Simulation summary

Ge, substitutional Cu, at the measured lattice, charge -2, spin 1/2, about Cs symmetry, nucleus: Ge with 4 Ge at 2.44 to 2.46 Å, 6.0 Å from the atom with the most spin; r2SCAN on HSE06 geometries (remark: probably depends on the cell's size; sensitive to the k-mesh; the isotropic part lacks core polarization); ⁷³Ge isotropic HF parameter a: -6.10 MHz; anisotropic ⁷³Ge hyperfine coupling constant b (A∥ = a + 2b): -1.13 MHz